Computed values

ZrCu₅Sb (P4/nmm) by r²SCAN => density ρ 8.56 g/cm3, energy relative to competing phases 67 meV atom⁻¹, atomization energy per atom 4.12 eV/atom, density of states at the Fermi level 0.36 per eV per atom
NiSbSe (P213) by r2SCAN+rVV10 => net spin moment 0.00 Bohr magnetons per atom
+0.6%-strained Si with Ga concentration 1×10¹³ cm⁻³ by effective-mass theory with HSE06 parameters and dopant level (remark: the next with an even envelope) => ΔE to the next level 32.6 meV
Si: silicon with 2 O and 2 P added, and 2 Si removed, in charge state +1, structure d8a6bb by our DFT code (PBEsol) => energy relative to the initial configuration -2.22 eV
Si:Al (N_Al = 10^19 cm⁻³, T_growth = 800 °C) by VASP (PBEsol with hybrid band edges) => log₁₀ of the free-hole density nh in cm⁻³ 19.00, acceptor level EA 0.0327 eV, log₁₀ of the concentration of compensating charges in cm⁻³ 14.52, log10 of the solid solubility limit in atoms/cm³ 18.58, thermodynamic supersaturation 0.158 eV
zinc-blende BePo by HSE06 => theoretical energy band gap 2.24 eV
sodalite-type Sr₄Al₆O₁₂Te, ion: Cu, by: interstitial, directions: 1 by r2SCAN (on a learned potential's structures, which DFT didn't relax again where its forces were small, with any size correction from that potential's own relaxations) => migration energy of interstitial copper 1.46 eV
KSbO₂ (C2/c) by r²SCAN => density ρ 4.26 g/cm3, energy relative to competing phases -38 meV atom⁻¹, atomization energy per atom 3.90 eV/atom
AsPSe₃ (P2₁/c) by r2SCAN+rVV10 => net spin moment 0.00 Bohr magnetons per atom
uncomplexed tin point defect in Y₂O₃ with μ(O) at −2 eV relative to its reference by VASP (PBEsol, Makov-Payne) => thermal ionization energy of the first trapped electron 1.04 eV, relaxation energy E_rel of the first electron 1.17 eV, optical depth of the first trapped electron 2.21 eV, correlation energy (U) -0.479 eV, E_bind 0.000 eV
CsBa₄Pt₅ (Cmcm), (010)-oriented surface by PBE => workfunction 1.29 eV
Li₂SnTe₃ (C2/m) by r2SCAN+rVV10 => mean atomic volume 26.6 Å³ per atom
sample of GeO₂ with 10^15.3 Al and 10^17.8 Si dopant atoms per cubic centimeter that was grown at 1000 °C (anion share 1, hydrogen pressure 10^0 bar) before annealing at 950 °C by our DFT code (r2SCAN) (remark: hydrogen from H2 or its compound with the anion, whichever gives it the lower chemical potential; an upper limit) => log₁₀ of the concentration of compensating charges in cm⁻³ 12
LiScO₂ (I4₁/amd) by r²SCAN => ΔEf -3.26 eV/atom
Ac8(AsO3)7(AsO4) (P1) by r²SCAN => density ρ 7.04 g/cm3, energy relative to competing phases 34 meV atom⁻¹, atomization energy per atom 5.65 eV/atom
Na₂Cd(CO₃)₂ (R-3) by r²SCAN => density ρ 3.66 g/cm3, energy relative to competing phases 6 meV atom⁻¹, atomization energy per atom 4.91 eV/atom
LuCu4Al8 (I4/mmm) by r²SCAN => density ρ 5.59 g/cm3, energy relative to competing phases 3 meV atom⁻¹, atomization energy per atom 4.06 eV/atom, density of states at the Fermi level 0.26 per eV per atom
CaAgAs (P4/nmm), (001) surface by r²SCAN => surface formation energy 0.54 J/m²
Tl primary knock-on atom in InSb strained by −0.9% by PBEsol => vacancy–interstitial pair formation energy 2.17 eV
GaInAsSb-on-Ga₃InAs₄ stack (Ga₃InAs₄ strain −0.5%, cation-first sequence) by PBEsol => magnitude of the lattice strain in the barrier layer 5.85 %
Pd grown at 345 K and 0.001 ML/s on Pd(100) under a strain of −2% by VASP (PBE) => terrace diffusion barrier Ed 0.698 eV, log10 of the island density in cm⁻² 12.45, uncovered seed fraction at 1 ML 32.5 %, fraction of atoms exchanged into the seed layer 0.0 %
BeB₁₀C₄ (C2) by r²SCAN => mean atomic volume 7.0 Å³ per atom
SnSe:Ag ([Ag] = 10^16.3 cm⁻³, growth temperature 300 °C, anion share 1) by VASP (PBEsol with hybrid band edges) => log₁₀ of the free-hole density nh in cm⁻³ 18.00, acceptor level EA 0.00916 eV, log₁₀ of the concentration of compensating charges in cm⁻³ 12.02, thermodynamic supersaturation -0.250 eV
Zr₃Si₅/Si interface with 1/3 ML B in plane 1 and a doping concentration of 2.5 × 10²⁰ cm⁻³ by PBE => work of separation per unit area 2.09 J/m²